DFT results

Task: estimate the PBEsol result for perovskite SrTiO3 with 1 Bi and 1 Na both substituting for Sr per 8 formula units (lowest arrangement found, stress-free, space group P1, pseudocubic axes a ≤ b ≤ c, single domain at 0 K and fixed strain) (remark: the same calculation in r2SCAN+rVV10 missed its lab check; a very soft mode makes the permittivity uncertain along one axis; functionals disagree over twofold along one direction; functionals give different space groups; the cell is polar, so this may be a frozen ferroelectric's response; omits the quantum motion that keeps real SrTiO3 non-polar).
Answer: lowest principal static dielectric constant 51.3, middle principal value of the diagonalised static permittivity tensor 131 and maximum static dielectric eigenvalue ε_max 166